When an O vacancy near the interface of amorphous ZrO2 on amorphous SiO2 (0.3 Å into the amorphous ZrO2 from interface 1) is calculated with TASK (remark: one site in one model; shallow levels aren't counted; a lower structure may be missing), the equilibrium charge state for E<sub>F</sub> = E<sub>VBM</sub> of a-ZrO<sub>2</sub> is 2 e and the charge state of lowest formation energy at the conduction band minimum of amorphous ZrO<sub>2</sub> is 0.00 e.